Computed values

* L10 NiFe in P4/mmm: PBEsol+SOC N(E) within ~0.4 eV of E_F 0.816 states/eV per atom, largest local magnetic moment (spin contribution) 2.610 Bohr magnetons, maximum absolute local orbital moment 0.055 Bohr magnetons; vs measured: Fe0.5Ni0.5 (alloy, Fm-3m): ordered moment 2.54 μB (single crystal, for Fe, 300 K, disordered, neutron scattering)
* Sc3Fe8Ga in Cm, Co_{Fe} defect (site 1 of 4), 1 out of 24: HSE06 N(E) within ~0.4 eV of E_F 0.431 states/eV per atom, spin polarisation near the Fermi level -33.03 %, net magnetic moment of the simulation cell (spin only) 53.81 Bohr magnetons, largest local magnetic moment (spin contribution) 2.981 Bohr magnetons
* Ca3Pd9B2Ge in P-3, La substituting for Ca (12-fold site), 1 in 9: HSE06 N(E) within ~0.4 eV of E_F 0.276 states/eV per atom
* TiRu4Al3 in I4/mmm: MS-B86bl N(E) within ~0.4 eV of E_F 0.670 states/eV per atom
* Hf3Ru2Ir in P4/mmm, neutral V_{Hf} defect (next to 8 Ru), 24-atom supercell: PBEsol N(E) within ~0.4 eV of E_F 0.311 states/eV per atom
* Ca2MgCu3Sn4 in C222: r²SCAN N(E) within ~0.4 eV of E_F 0.341 states/eV per atom
* BaMnNiP2 in I-4m2: SOGGA11 N(E) within ~0.4 eV of E_F 0.691 states/eV per atom
* La2CoAl8 in Cmmm, Hg substituting for Al (site 3 of 3), 1 in 24: r²SCAN N(E) within ~0.4 eV of E_F 0.342 states/eV per atom
* ScPd5S in P4/mmm, neutral Sc vacancy, 28-atom cell: LDA (VWN) N(E) within ~0.4 eV of E_F 0.445 states/eV per atom
* Ti3TaRu3Co in P4mm, neutral Ti vacancy (site 3 of 3), 32-atom cell: PBEsol N(E) within ~0.4 eV of E_F 0.644 states/eV per atom, spin polarisation near the Fermi level 6.55 %, net magnetic moment of the simulation cell (spin only) 2.109 Bohr magnetons, largest local magnetic moment (spin contribution) 0.495 Bohr magnetons
* CrZrTaC3 in Imm2, Cl_{C} defect (site 3 of 3), 1 out of 15: HSE06 N(E) within ~0.4 eV of E_F 0.127 states/eV per atom, spin polarisation near the Fermi level -42.79 %, net magnetic moment of the simulation cell (spin only) 11.99 Bohr magnetons, largest local magnetic moment (spin contribution) 2.474 Bohr magnetons
* NiAs-type PtSn in P63/mmc, Au_{Sn} defect, 1 out of 16: PBEsol N(E) within ~0.4 eV of E_F 0.363 states/eV per atom
* Mg3RhAl3Si2 in P31m: HSEsol N(E) within ~0.4 eV of E_F 0.292 states/eV per atom
* Ti2In5 in P4/mbm, Ag_{Ti} defect, 1 out of 8: r²SCAN N(E) within ~0.4 eV of E_F 0.613 states/eV per atom
* Mn2Fe2Co in I4/mmm, neutral B_{i} defect, 25-atom supercell: r²SCAN (remark: doubtful) N(E) within ~0.4 eV of E_F 0.589 states/eV per atom, spin polarisation near the Fermi level 5.59 %, net magnetic moment of the simulation cell (spin only) 47.66 Bohr magnetons, largest local magnetic moment (spin contribution) 3.069 Bohr magnetons
* Mo2V2S5Te3 in Cm, Se_{Te} defect (site 3 of 3), 1 out of 6: rVV10 N(E) within ~0.4 eV of E_F 0.596 states/eV per atom
* HfNiAuAl in P-3m1, Sc_{Hf} defect, 1 out of 8: r²SCAN N(E) within ~0.4 eV of E_F 0.398 states/eV per atom
* 6R-TaSe2: r2SCAN+SOC N(E) within ~0.4 eV of E_F 0.527 states/eV per atom
* CaLaSe2 in P4/mmm, K_{La} defect, 25% K substitution: LDA (VWN) N(E) within ~0.4 eV of E_F 0.316 states/eV per atom
* La8Bi4SbTe3 in R-3m: HSE12s N(E) within ~0.4 eV of E_F 0.329 states/eV per atom
* CoCuO3 in R-3, neutral V_{Co} defect, 40-atom supercell: MS-B86bl N(E) within ~0.4 eV of E_F 0.399 states/eV per atom, spin polarisation near the Fermi level -27.35 %, net magnetic moment of the simulation cell (spin only) 18.84 Bohr magnetons, largest local magnetic moment (spin contribution) 0.849 Bohr magnetons
* Fe11Ge5 in Pm-3m, neutral Fe-on-Ge antisite (site 2 of 3), 32-atom cell: r2SCAN-L N(E) within ~0.4 eV of E_F 0.948 states/eV per atom, spin polarisation near the Fermi level -42.55 %, net magnetic moment of the simulation cell (spin only) 47.69 Bohr magnetons, largest local magnetic moment (spin contribution) 2.781 Bohr magnetons
* Nb2RuB2 in P4/mnc, Ga_{B} defect, 1 out of 16: r²SCAN N(E) within ~0.4 eV of E_F 0.526 states/eV per atom
* Zr6VTe2 in P-62m: PBEsol N(E) within ~0.4 eV of E_F 0.884 states/eV per atom